Calculated properties

Formula & Symmetry & Theory & Result \\
\hline
Na5TlSn3 & P21/c & HSE06 hybrid DFT & calculated direct gap Eg^dir 0.58 eV; calculated E_gap with SO coupling 0.46 eV; calculated direct band gap with SOC 0.57 eV \\
ThCr2Si2-type BaPd2As2 & I4/mmm & r2SCAN meta-GGA & volume-normalized absorption cross section of a small nanosphere in water (400–700 nm) 29 μm²/μm³; volume-normalized absorption cross section of a small nanosphere in water (700–1350 nm) 8.3 μm²/μm³ \\